Calculated properties

compound; symmetry; system; method; result
tetragonal HfPt2Ni; I4/mmm, #139; -; HISS; "density of states within about 0.2 eV of the Fermi level 0.275 states/eV per atom; mean Fermi velocity 6.833 10⁵ m/s"
monoclinic ZrMoGe2Si2; C2/m, #12; -; GGA-PBEsol; "density of states within about 0.2 eV of the Fermi level 0.316 states/eV per atom; shear modulus (Hill average) 110.6 GPa; Young's modulus (Hill average) 266.0 GPa; Drude plasma energy (mean over directions) 4.737 eV; resistivity times mean free path, ρλ (mean over directions) 15.27 10⁻¹⁶ Ω m²; Poisson's ratio (Hill average) 0.202"
AlNbPt2; P4/mmm; -; GGA-PBEsol; "density of states within about 0.2 eV of the Fermi level 0.653 states/eV per atom; mean Fermi velocity 4.146 10⁵ m/s"
TiAl2; Cmmm; -; HSE03; density of states within about 0.2 eV of the Fermi level 0.322 states/eV per atom
BaMgZnAl; F-43m; at 1.5 GPa; DFT-LDA; "density of states within about 0.2 eV of the Fermi level 0.474 states/eV per atom; mean Fermi velocity 6.670 10⁵ m/s"
rhombohedral SnGe2C; R3m, #160; at 2 GPa; r²SCAN; density of states within about 0.2 eV of the Fermi level 0.039 states/eV per atom
orthorhombic V2B3; Cmcm, #63; +1% uniaxial strain along [100]; r²SCAN; "density of states within about 0.2 eV of the Fermi level 0.385 states/eV per atom; energy relative to the unstrained cell 1.214 meV/atom; uniaxial stress, positive in tension 4.579 GPa"
MoSi; P4/nmm; on the lattice of MoAl; DFT-LDA; "density of states within about 0.2 eV of the Fermi level 0.338 states/eV per atom; mean Fermi velocity 3.861 10⁵ m/s"